First-principles data

r2SCAN+rVV10 gives RhTeCl [C2/m] a formation energy of -0.70 eV per atom.

r²SCAN predicts that trimagnesium diphosphide [P4<sub>2</sub>/nmc] has a phonon contribution to the Helmholtz free energy (T = 50 K) of 45 meV/atom, a phonon contribution to the Helmholtz free energy (T = 100 K) of 44 meV/atom, a phonon contribution to the Helmholtz free energy (T = 200 K) of 32 meV/atom, a phonon contribution to the Helmholtz free energy (T = 298 K) of 11 meV/atom, a phonon contribution to the Helmholtz free energy (T = 600 K) of -94 meV/atom and a phonon contribution to the Helmholtz free energy (T = 1000 K) of -291 meV/atom.

r²SCAN gives Sr<sub>3</sub>Al<sub>2</sub>WO<sub>9</sub> [P-3m1] a highest LO frequency of the IR-active modes of 825 cm⁻¹.

r²SCAN predicts that BeAl<sub>2</sub>S<sub>4</sub> [I-42m] has a specific heat c<sub>v</sub> at 298 K of 0.735 J/g·K.

HSE06 + SOC predicts that holes in HgCdSe2 [Pmn21] has a Seebeck coefficient at 600 K and a carrier concentration of 1e+18 cm⁻³ of 559 μV/K and a Seebeck coefficient at 600 K and a carrier concentration of 1e+21 cm⁻³ of 78 μV/K.

HSE06 + SOC gives RbCu<sub>2</sub>TaTe<sub>4</sub> [Ama2] a n<sub>i</sub>(900 K) of 7.3e+15 cm^-3.

r²SCAN predicts that La<sub>4</sub>VOSe<sub>6</sub> [P6<sub>3</sub>mc] has a 1D u<sub>rms</sub>(La) at 298 K of 0.113 angstrom, a 1D u<sub>rms</sub>(V) at 298 K of 0.090 angstrom, a 1D u<sub>rms</sub>(O) at 298 K of 0.092 angstrom and a 1D u<sub>rms</sub>(Se) at 298 K of 0.103 angstrom.

r2SCAN + SOC gives electrons in Pb<sub>4</sub>TiO<sub>6</sub> [Cc] a Seebeck coefficient at 900 K and a carrier concentration of 1e+18 cm⁻³ of -682 μV/K, a Seebeck coefficient at 900 K and a carrier concentration of 1e+19 cm⁻³ of -484 μV/K, a Seebeck coefficient at 900 K and a carrier concentration of 1e+20 cm⁻³ of -287 μV/K and a Seebeck coefficient at 900 K and a carrier concentration of 1e+21 cm⁻³ of -96 μV/K.

r2SCAN+U predicts that bismuth manganese trioxide [C2/c] (evaluated at temperature T = 300 K) has a cubic force at classical thermal amplitudes (% of harmonic) of 16, a percent 4-phonon contribution to τ⁻¹ of heat-carrying phonons of 14 and a percentage of lattice thermal conductivity from wave-like tunnelling of 21.

HSE06 + SOC predicts that electrons in ordered Hg<sub>0.25</sub>Zn<sub>0.75</sub>S [P-43m] has a Seebeck coefficient at 300 K and a carrier concentration of 1e+18 cm⁻³ of -274 μV/K, a Seebeck coefficient at 300 K and a carrier concentration of 1e+19 cm⁻³ of -107 μV/K and a Seebeck coefficient at 300 K and a carrier concentration of 1e+20 cm⁻³ of -28 μV/K.

r2SCAN+U and HSE06 predicts that monoclinic sodium vanadium oxyphosphate has a highest LO frequency of the IR-active modes of 1151 cm⁻¹.

r²SCAN predicts that orthorhombic zinc germanium dinitride [Pna2<sub>1</sub>] has a C11 of 334 GPa, a C12 of 130 GPa, a C13 of 90.1 GPa, a C22 of 325 GPa, a C23 of 97.9 GPa and a C33 of 382 GPa.

r²SCAN gives MgGa2S4 [I-4] (remark: signs depend on the cell's orientation) a second-harmonic generation coefficient d14 of -11.3 pm/V and a second-harmonic generation coefficient d31 of -1.59 pm/V.

r²SCAN gives magnesium metaniobate [P2<sub>1</sub>/c] (evaluated at temperature T = 300 K) a frequency at which the normalised accumulated lattice thermal conductivity reaches 50% of 71 cm⁻¹ and a frequency at which the normalised accumulated lattice thermal conductivity reaches 90% of 234 cm⁻¹.

r2SCAN+U gives BiMg<sub>2</sub>MnO<sub>6</sub> [Cmcm] (remark: has imaginary modes; without LO-TO splitting) a highest-frequency Γ mode without LO–TO splitting of 911 cm⁻¹.

r²SCAN predicts that BaTb<sub>2</sub>PdO<sub>5</sub> [P4/mbm] (evaluated at temperature T = 600 K) has an ω at 50% κ<sub>ph</sub> accumulation (100 nm grains) of 78 cm⁻¹ and an ω at 90% κ<sub>ph</sub> accumulation (100 nm grains) of 388 cm⁻¹.

r²SCAN gives BaBiO<sub>2</sub>I [Cmcm] a square root of the a-axis mean-square displacement of Ba at 298 K of 0.100 angstrom, an rms displacement of Ba along the b axis at 298 K of 0.113 angstrom, a root-mean-square displacement of barium along the c axis at 298 K of 0.099 angstrom, a square root of the a-axis mean-square displacement of Bi at 298 K of 0.100 angstrom, an rms displacement of Bi along the b axis at 298 K of 0.105 angstrom and a root-mean-square displacement of bismuth along the c axis at 298 K of 0.085 angstrom.

r2SCAN + SOC predicts that tellurium disulfide [C2] has an undoped Seebeck coefficient α at 600 K (scattering rate ∝ DOS) of 159 μV/K and an undoped Seebeck coefficient α at 900 K (scattering rate ∝ DOS) of 169 μV/K.

r²SCAN gives double perovskite Sr<sub>2</sub>CaTeO<sub>6</sub> a first moment of the normalized strontium partial phonon density of states of 129 cm⁻¹, a first moment of the normalized calcium partial phonon density of states of 262 cm⁻¹, a first moment of the normalized tellurium partial phonon density of states of 265 cm⁻¹ and a first moment of the normalized oxygen partial phonon density of states of 415 cm⁻¹.

r2SCAN+rVV10 gives HgMnTe<sub>2</sub> [R3m] a first moment of the normalized mercury partial phonon density of states of 32 cm⁻¹, a first moment of the normalized manganese partial phonon density of states of 182 cm⁻¹ and a first moment of the normalized tellurium partial phonon density of states of 89 cm⁻¹.

r2SCAN+rVV10 predicts that PtGe<sub>2</sub>Te<sub>2</sub>S<sub>2</sub> [C2/m] (evaluated at temperature T = 300 K) has a median mean free path of heat-carrying phonons of 82 nm, a median group speed of heat-conducting phonon modes of 2.0 km s⁻¹ and a median heat-carrier lifetime of 39 ps.

r2SCAN+U predicts that Ba<sub>3</sub>NiSn<sub>2</sub>O<sub>9</sub> [P-3m1] (evaluated at temperature T = 600 K) has a median mean free path of heat-carrying phonons of 11 nm, a median group speed of heat-conducting phonon modes of 3.0 km s⁻¹ and a median heat-carrier lifetime of 3.2 ps.

r²SCAN predicts that WRh<sub>3</sub> [P6<sub>3</sub>/mmc] has a 1D u<sub>rms</sub>(W) at 298 K of 0.052 angstrom and a 1D u<sub>rms</sub>(Rh) at 298 K of 0.054 angstrom.

r2SCAN + SOC gives germanium(II) telluride [Pnma] (remark: The undoped crystal's own electrons and holes change the coefficient by 10 μV/K or more up to 10¹⁹ per cm³ at 600 K and up to 10²⁰ at 900 K, and the second set's often at heavier doping and lower temperature too. Those values, of which some even have their sign reversed, hang on the gap, and on giving electrons and holes the same relaxation time. r2SCAN usually makes a gap too narrow. HSE06 gives these bands a gap of 0.48 eV) a n<sub>i</sub>(300 K) of 6.6e+16 cm^-3, a n<sub>i</sub>(600 K) of 2.7e+18 cm^-3 and a n<sub>i</sub>(900 K) of 1.3e+19 cm^-3.

r2SCAN + SOC gives Na<sub>2</sub>YbCdSb<sub>2</sub> [Pmc2<sub>1</sub>] (remark: The undoped crystal's own electrons and holes change the coefficient by 10 μV/K or more up to 10²¹ per cm³ at 300 K, up to 10²¹ at 600 K and up to 10²¹ at 900 K, and the second set's often at heavier doping and lower temperature too. Those values, of which some even have their sign reversed, hang on the overlap, and on giving electrons and holes the same relaxation time. r2SCAN can close a real gap. HSE06 gives these bands a gap of 0.68 eV; The holes are so heavy that they may hop rather than move in bands, which the calculation assumes) an intrinsic Seebeck coefficient along the c axis at 300 K of -120 μV/K, an intrinsic Seebeck coefficient along the c axis at 600 K of -109 μV/K and an intrinsic Seebeck coefficient along the c axis at 900 K of -101 μV/K.

r²SCAN gives AgGaSeS [I212121] a phonon contribution to the Helmholtz free energy (T = 50 K) of 29 meV/atom, a phonon contribution to the Helmholtz free energy (T = 100 K) of 23 meV/atom, a phonon contribution to the Helmholtz free energy (T = 200 K) of 0.0 meV/atom, a phonon contribution to the Helmholtz free energy (T = 298 K) of -34 meV/atom, a phonon contribution to the Helmholtz free energy (T = 600 K) of -182 meV/atom and a phonon contribution to the Helmholtz free energy (T = 1000 K) of -437 meV/atom.

HSE06 + SOC gives electrons in YCuSnSe2S [Cmcm] a Seebeck coefficient at 900 K and a carrier concentration of 1e+18 cm⁻³ of -747 μV/K, a Seebeck coefficient at 900 K and a carrier concentration of 1e+19 cm⁻³ of -549 μV/K, a Seebeck coefficient at 900 K and a carrier concentration of 1e+20 cm⁻³ of -351 μV/K and a Seebeck coefficient at 900 K and a carrier concentration of 1e+21 cm⁻³ of -158 μV/K.

r²SCAN gives SrCaNF [R3m] (remark: signs depend on the cell's orientation) a r13 Pockels coefficient of 6.20 pm/V, a r51 Pockels coefficient of 2.84 pm/V, a r22 Pockels coefficient of 2.63 pm/V and a r33 Pockels coefficient of -0.17 pm/V.

r2SCAN + SOC predicts that holes in Hg3Te2S [Cmc21] (remark: The undoped crystal's own electrons and holes change the coefficient by 10 μV/K or more up to 10¹⁹ per cm³ at 300 K, up to 10²⁰ at 600 K and up to 10²⁰ at 900 K, and the second set's often at heavier doping and lower temperature too. Those values, of which some even have their sign reversed, hang on the gap, and on giving electrons and holes the same relaxation time. r2SCAN usually makes a gap too narrow) has a Seebeck coefficient at 600 K and a carrier concentration of 1e+18 cm⁻³ of -71 μV/K, a Seebeck coefficient at 600 K and a carrier concentration of 1e+19 cm⁻³ of -17 μV/K, a Seebeck coefficient at 600 K and a carrier concentration of 1e+20 cm⁻³ of 164 μV/K and a Seebeck coefficient at 600 K and a carrier concentration of 1e+21 cm⁻³ of 67 μV/K.

r2SCAN+rVV10 and r2SCAN gives Ba<sub>2</sub>CdAs<sub>2</sub> [Cmc2<sub>1</sub>] (remark: signs depend on the cell's orientation) a piezo coefficient d15 of -2.4 pC/N, a piezo coefficient d24 of -19.1 pC/N, a piezo coefficient d31 of -1.4 pC/N, a piezo coefficient d32 of -14.5 pC/N and a piezo coefficient d33 of 17.7 pC/N.

PBEsol + SOC predicts that La<sub>3</sub>Te<sub>2</sub>S [P-3m1] has an a-axis plasma energy of 3.7 eV and a Drude plasma energy ħω_p in the c direction of 4.0 eV.

r2SCAN + SOC predicts that electrons in Hg<sub>3</sub>TeS<sub>2</sub> [Cc] (remark: The undoped crystal's own electrons and holes change the coefficient by 10 μV/K or more up to 10¹⁸ per cm³ at 300 K, up to 10¹⁹ at 600 K and up to 10¹⁹ at 900 K, and the second set's often at heavier doping and lower temperature too. Those values hang on the gap, and on giving electrons and holes the same relaxation time. r2SCAN usually makes a gap too narrow) has a Seebeck coefficient at 300 K and a carrier concentration of 1e+18 cm⁻³ of -80 μV/K and a Seebeck coefficient at 300 K and a carrier concentration of 1e+19 cm⁻³ of -59 μV/K.